First-principles data

Compound & Symmetry & System & Theory & Result \\
\hline
L21 ZrPd$_{2}$Al & - & +3% (001) biaxial strain & v2-sregTM & density of states within about 0.2 eV of the Fermi level 0.699 states/eV per atom; mean Fermi velocity 3.607 10⁵ m/s \\
La$_{3}$FeSb & #99 & - & OFR2 & density of states within about 0.2 eV of the Fermi level 0.812 states/eV per atom \\
Ti$_{2}$NiAu & #99 & +2.4% (100) biaxial strain & SCAN & calculated band gap 0.00 eV \\
VMo$_{5}$Al$_{2}$ & #115 & - & DFT (r2SCAN) & resistivity at 300 K 28.3 μΩ cm \\